{"formula": "near-interfacial H_i defect in an a-La2O3/a-SiO2 stack", "case": "1.6 Å into the amorphous La2O3 from interface 2, bonded to 1 La + 1 O at charge +1, bonded to 4 La at charge -1", "xc": "TASK", "remark": "one site in one model; a metastable level in HSE06; includes a wider rearrangement of the stack; the H stays a proton, with its electrons on the stack's own atoms; not converged with the cell's size; its depth differs with its charge; the same calculation in HSE06 missed its lab check", "ε(0/-1) − E_VBM, a-La2O3 [eV]": 1.59}
{"formula": "near-interfacial V_O defect with one H atom added, a-La2O3 on a-HfO2", "case": "0.5 Å into the amorphous HfO2 from interface 1", "xc": "HSE06 hybrid DFT", "remark": "one site in one model; the glass itself may hold the carrier; this method missed its lab check", "ε(+1/-1) − E_VBM, a-La2O3 [eV]": 4.24}